DFT results

r2SCAN+rVV10 gives lithium copper indium telluride (LiCuIn2Te4) (space group I-4) a nearest-neighbour bond length d(Cu–Te) of 2.58 Å, a nearest-neighbour bond length d(Li–Te) of 2.71 Å and a nearest-neighbour bond length d(In–Te) of 2.80 Å. r2SCAN+rVV10 gives Y3Te2S (space group C2/m) a N(EF) with SOC of 0.36 per eV per atom. r2SCAN gives the Co-Ni-Ga compound CoNi12Ga3 (space group P4/mmm) an average QTAIM atomic volume of Co of 10.3 Å3, an average QTAIM atomic volume of Ni of 11.0 Å3 and an average QTAIM atomic volume of Ga of 10.9 Å3. r2SCAN+SOC predicts that Na4TlCl5 (space group Immm) has a bandgap (r2SCAN, SOC included) of 3.09 eV.